Calculated properties

Task: estimate the HSE06 hybrid DFT result for a film with its surfaces parallel to the (101̄0) planes of HfNbCSn (about 8 Å thick, with Ge for the outermost Sn).
Answer: electronic DOS in a window of about ±0.2 eV centered on the Fermi energy 0.457 states/eV per atom

Task: estimate the HSE06 hybrid DFT result for Sc₃ZnAl₂ in P4/mmm.
Answer: electronic DOS in a window of about ±0.2 eV centered on the Fermi energy 0.381 states/eV per atom

Q: What does DFT (PBEsol) give for a film with its surfaces parallel to the (112̄0) planes of CaNbB₄ (about 8 Å thick, with Ba for the outermost Ca)?
A: The electronic DOS in a window of about ±0.2 eV centered on the Fermi energy is 0.397 states/eV per atom.

Q: What does r²SCAN+SOC give for the (112̄0) surface of Ru₃PtAl₄ in R3̄m (8.4 Å film)?
A: The electronic DOS in a window of about ±0.2 eV centered on the Fermi energy is 0.515 states/eV per atom.

Q: What does HSE06 hybrid DFT give for TiAl₆ in C2/m?
A: The electronic DOS in a window of about ±0.2 eV centered on the Fermi energy is 0.509 states/eV per atom.

Q: What does r²SCAN+D3(BJ)-ATM give for AgZn₄ in I4/m?
A: The electronic DOS in a window of about ±0.2 eV centered on the Fermi energy is 0.260 states/eV per atom.

Task: estimate the r2SCAN meta-GGA result for a film with its surfaces parallel to the (001) planes of YAuSi (about 12 Å thick (on the ordered crystal's own axes), with Gd for the outermost Y).
Answer: electronic DOS in a window of about ±0.2 eV centered on the Fermi energy 0.423 states/eV per atom, spin polarisation of the electronic states near the Fermi level 28.68 % and maximum site-projected spin moment 6.905 μ_B

Task: estimate the HSE06 hybrid DFT result for a film with its surfaces parallel to the (100) planes of YPd₂Si₂ (about 8 Å thick) (remark: doubtful).
Answer: electronic DOS in a window of about ±0.2 eV centered on the Fermi energy 0.443 states/eV per atom

Task: estimate the r2SCAN meta-GGA result for Zr3TiVN5 in Imm2 (remark: not the ground state).
Answer: electronic DOS in a window of about ±0.2 eV centered on the Fermi energy 0.396 states/eV per atom, spin polarisation of the electronic states near the Fermi level 22.53 % and maximum site-projected spin moment 1.967 μ_B

Q: What does r²SCAN+D3(BJ)-ATM give for the (100) surface of Zr₂TiGa₂ in P4/mbm (7.0 Å film)?
A: The electronic DOS in a window of about ±0.2 eV centered on the Fermi energy is 0.628 states/eV per atom, the spin polarisation of the electronic states near the Fermi level is 1.52 % and the maximum site-projected spin moment is 1.202 μ_B.

Task: estimate the HSE06 hybrid DFT result for a film with its surfaces parallel to the (010) planes of VMo₂ (about 11 Å thick ({110} on the underlying cubic axes), with Cr for the outermost V).
Answer: electronic DOS in a window of about ±0.2 eV centered on the Fermi energy 0.555 states/eV per atom

Task: estimate the HSE06 hybrid DFT result for the (101) surface of HfV₂Ga₄ in I4/mmm (12.0 Å film).
Answer: electronic DOS in a window of about ±0.2 eV centered on the Fermi energy 0.366 states/eV per atom

Task: estimate the DFT (PBEsol) result for the (100) surface of PdCuIn₄ in I422 (13.2 Å film).
Answer: electronic DOS in a window of about ±0.2 eV centered on the Fermi energy 0.443 states/eV per atom

Task: estimate the MS-B86bl result for the (110) surface of MgScRhPt in F4̄3m (6.7 Å film).
Answer: electronic DOS in a window of about ±0.2 eV centered on the Fermi energy 0.439 states/eV per atom

Task: estimate the DFT-LDA result for a film with its surfaces parallel to the (001) planes of Sc₃GeS₂ (about 11 Å thick ({110} on the underlying cubic axes), with Ga for the outermost Sc).
Answer: electronic DOS in a window of about ±0.2 eV centered on the Fermi energy 0.359 states/eV per atom

Q: What does BLYP give for a film with its surfaces parallel to the (001) planes of SrNi₂In₂ (about 10 Å thick (on the ordered crystal's own axes))?
A: The electronic DOS in a window of about ±0.2 eV centered on the Fermi energy is 0.725 states/eV per atom.